Simulation summary

Task: estimate the RPBE//rev-vdW-DF2 result for splitting of chemisorbed SiClF$_2$ into adsorbed SiClF and a fluorine adatom on Si-terminated NiSi$_2$(111) (remark: not checked against measurements).
Answer: reaction energy for separately adsorbed reactants and products 0.25 eV

Q: What does optB88-vdW//rev-vdW-DF2 give for the surface reaction SiCl$_2$N(C(CH$_3$)(NCH(CH$_3$)$_2$))(CH(CH$_3$)$_2$)(ads) → iPr-AMD(ads) + SiCl$_2$(ads) on δ-Ni$_2$Si(100) with Ni termination (lattice parameters b < a < c) (iPr-amd: N,N'-diisopropylacetamidinate) (remark: not checked against measurements)?
A: The reaction energy for separately adsorbed reactants and products is -0.06 eV.

Q: What does RPBE//rev-vdW-DF2 give for the reaction Al(C2H5)2(EtCp)* → Al(C2H5)(EtCp)* + C2H5* on Al/Ni-terminated NiAl(110) (remark: this method puts whole depositions too far uphill; a bond is so stretched that an adsorbate may be little more than its pieces)?
A: The reaction energy for separately adsorbed reactants and products is -0.23 eV.

Task: estimate the r2SCAN+rVV10 result for the etch step (*Si)2(*SiF)Si• + CF3I(g) → (*Si)2(*SiF)SiI + CF3(g) (the dangling bond taking I from CF3I) on dimerized Si(100)-(2×1) with one terminal Si-F bond per dimer atom (1.18 nm² supercell) (remark: not checked against measurements).
Answer: E$_{rxn}$ (non-interacting products minus non-interacting reactants) -0.61 eV, ΔE$_{rxn}$ from isolated reactants to adsorbed products (before desorption) -0.75 eV and energy required to desorb the volatile reaction product 0.14 eV

Q: What does optB88-vdW//r2SCAN+rVV10 give for the reaction [C5H14NSi]* + HfI4 → I* + [C5H14NSi]HfI3* at a full inhibitor layer of (dimethylamino)trimethylsilane (bound by SiMe3(NMe2) → SiC5H14N* + ½ H2; 1.9 per nm²) on bare Ru(0001) (1.57 nm² cell) (remark: not checked against measurements)?
A: The reaction energy from the separated reactants to the adsorbed products is -0.83 eV.

Task: estimate the optB88-vdW//rev-vdW-DF2 result for the reaction Ru(cyclo[CCHCHCHCHCH])* → Ru* + cyclo[CCHCHCHCHCH]* on Ru/Si-terminated CsCl-type RuSi(110) (remark: this method puts whole depositions too far uphill).
Answer: reaction energy for separately adsorbed reactants and products 0.53 eV

Q: What does RPBE//rev-vdW-DF2 give for the reaction NCCN* → 2 CN* on Rh(211) (remark: not checked against measurements)?
A: The reaction energy for separately adsorbed reactants and products is -1.77 eV.

Q: What does r2SCAN on r2SCAN+rVV10 geometries give for the reaction P=O + HF → P(F)-OH of one molecule with one P=O bond in phosphosilicate glass with one P to eight Si (modelled as Si32P4O74) (mean over 3 typical bonds) (remark: the same calculation in r2SCAN+rVV10 missed its lab check on reaction energies; the glass is a bond-switching model)?
A: The overall reaction energy from the free gas molecule and guest-free glass to the product (negative if downhill) is 0.13 eV.